DFT results

Ga3Al2N4P in Cm, Hg substituting for Al (site 1 of 2), 1 in 6 | r²SCAN (remark: doubtful) | net spin moment of the cell 0.333 μB | largest spin moment on one atom 0.069 μB
PbCdSnTe3 in Imm2, (010) surface, 6.3 Å film | r²SCAN | surface energy 0.1 J/m2
Hf3Pd12Ag in P4/mmm, neutral Ag-on-Hf antisite (site 1 of 2), 32-atom cell, from the pure elements | PET-OMAD-S (machine-learned potential) | formation energy 3.5 eV
zirconium tantalum silicide (ZrTaSi) in P4/nmm, #129, (100) slab, 5.7 Å film | optB88-vdW | work function 4.2 eV
Sr4Mg3 in Cmmm, Ag substituting for Mg, 1 in 12 | GGA-PBEsol | substitution energy 0.0 eV
intermetallic Au8InSn2 (001) in C2/m, #12, 12.9 Å film | HSE | density of states within about 0.2 eV of the Fermi level 0.241 states/eV per atom
NaBC in P6_3/mmc, #194, Ge_{B}, 1 in 18 | PET-MAD-S 1.6 (machine-learned potential) | substitution energy 2.7 eV
intermetallic Y2IrRh in Fm-3m, #225, Au_{Ir}, 1 in 8 | vdW-DF2 | substitution energy 0.3 eV
intermetallic BaSc2Pt2 in I4/mmm, #139, Zr_{Sc}, 1 in 10 | HSE (remark: doubtful: the average over energy may be far from the value at the Fermi level itself, and can even change the other way) | density of states within about 0.4 eV of the Fermi level 0.694 states/eV per atom
ScCoBN (100) in P4/nmm, #129, 9.9 Å film | DFT-LDA | work function 4.3 eV
Al2SiSe in I-42d, #122 | DFT-LDA | volume 23 Å³/atom
intermetallic NiAu2 (110) in I4/mmm, #139, 4.0 Å film | GGA-PBEsol | surface energy 1.5 J/m2
Ga4Al2BP7 in R3m, #160, Sn_{Ga} (site 4 of 4), 1 in 16 | HSE (remark: doubtful: it includes the strain energy of another functional's geometry) | substitution energy 2.0 eV
cesium potassium thallium selenide (CsKTl2Se4) in I422, #97 | HSE03 (remark: doubtful) | mean electron effective mass 0.26 m_e
intermetallic Hf5ScAu8 in Amm2, #38 | r2SCAN+SOC (remark: doubtful: it includes the strain energy of another functional's geometry) | formation energy -0.6 eV/atom
intermetallic Hf5Zr3Pt2Cu2 in Cm, #8 | r²SCAN | volume 19 Å³/atom